Simulation summary

With harmonic transition-state theory on r²SCAN+rVV10//rev-vdW-DF2, we obtain for O-O bond scission in adsorbed O₂ to give 2 O* on Rh(211) precovered by 16.9 O nm⁻² (1.07 nm² cell) (remark: the same calculation in rev-vdW-DF2 missed its lab check on clean surfaces' barriers; the layer has a lower arrangement that the search missed; the surface itself rearranges; the energy of spin polarization is rev-vdW-DF2's; may include a further rebuilding of the surface; the layer is metastable; any barrier to entering the layer is left out; the slab's lower magnetic state isn't used) a log10 of the probability of reaction per impinging gas molecule at 300 °C, provided the layer does not block it of 0.0.
With PBEsol on r²SCAN+rVV10 geometries, we obtain for an isolated slab with 5 metal-atom layers built from bulk P21/c HfO₂ in the (111) orientation (in-plane lattice relaxed, with areas as cut, bare) (remark: not checked against measurements) a surface energy σ (mean of both faces) of 1.3 J m-2, an excess energy over the monoclinic bulk crystal (space group P21/c) of 408.0 meV per cation and an abs(E_vac(top face) − E_vac(bottom face)) of 0.00 eV.
Calculations on the gas-phase reaction GaF2 → GaF + F with ωB97M(2)//PBE0-D3(BJ) (remark: not checked against measurements) yield a BDE at 298 K of 280.2 kJ/mol.
With DFT (r2SCAN), we obtain for the (101)[010] symmetric tilt grain boundary in C11b WSi2 (pulled along its normal at 0 K with the lateral lattice held, 24-site bicrystal 3.2 Å across at its narrowest with boundaries 12 Å apart, 450 eV cutoff, strain counted from the clean bicrystal's length) (remark: not fully relaxed) a maximum void radius (center to nearest nucleus) at 18% strain of 2.4 Å and a largest lateral slip between neighbouring atoms (at 18% strain) of 0.4 Å.
Calculations on a Br atom occupying an O lattice site (Br_O) in anatase TiO₂ [No. 141] (in the growth that favours it most, with chemical potentials relative to the elements of -1.27 eV for Br and -3.99 eV for O) with r²SCAN with HSE06 band edges + a hydrogenic model with r²SCAN's band mass (remark: not checked against measurements) yield a ΔEf(q = 0) with the Fermi energy at the VBM of 2.89 eV.
Calculations on the gas-phase electron-impact dissociative ionization SiH(NH₂) + e⁻ → NH₂⁺ + SiH + 2e⁻ with CCSD(T)//ωB97X-D3(BJ) (remark: not checked against measurements) yield a reaction threshold energy from thermochemistry at 0 K of 15.62 eV.
Calculations on the reaction Y* + TiCl4(g) → [1 Ti in Y's place, with 1 Cl adsorbed]* + YCl3(g) at a top Y atom (originally bonded to 5 O) on clean (111) surface of bixbyite Y₂O₃ (1.94 nm² cell) with HSE06-D3(BJ)//r²SCAN+rVV10 (remark: not checked against measurements) yield a ΔE of the conversion reaction of -1.69 eV.
With RPBE, we obtain for diffusion of the Al self-interstitial along the metastable form of the Σ5 (310)[001] symmetric tilt grain boundary in θ-CuAl2 (remark: not checked against measurements; metastable, as the host can rebuild around the defect; the defect's lowest form includes an antisite, and might come apart) a migration activation energy Ea,m parallel to [001] of 0.50 eV.